First-principles data

HSE06 predicts that GaAl₄N₂P₃(100) surface (I4̄m2) (t_film = 5.4 Å) (remark: doubtful: so small a gap may close between the k-points) has a computed band gap of 0.0 eV. PBEsol predicts that LaGaSe2 (Pm) has a unit-cell parameter a of 4.134 Å, a b of 4.234 Å and a lattice parameter c of 5.809 Å. r2SCAN+SOC gives a silver substitutional on palladium (site 2 of 3) in Pd₅AuAl₆ (P2/m) (1/20 substitution) a density of states within about 0.4 eV of the Fermi energy of 0.263 states/eV per atom. PBEsol gives a (100) film of SmCoGe (about 11 Å thick, with Si for the outermost Ge) (remark: doubtful) a computed band gap of 0.0 eV. HISS+SOC gives MgPb₃S₂Se₂ (R3m) a computed smallest direct gap of 0.588 eV. HSE06 gives K₂Pd₂CoS₄(110) surface (Fmmm) (t_film = 7.9 Å) (remark: doubtful) an electron affinity (EA) of 4.5 eV. r2SCAN+rVV10 predicts that a copper substitutional on platinum (3-fold site) in Pt₂S₃ (R3̄m) (1/12 substitution) has a unit-cell parameter a of 3.562 Å, a lattice parameter c of 48.85 Å, a doped-site bond distance d_avg, averaged over the 3 nearest neighbours of 2.260 Å and a volume change per atom of -0.508 %. r2SCAN predicts that Ti₃Rh₄Au (R3̄m) has a density of states within about 0.4 eV of the Fermi energy of 0.713 states/eV per atom.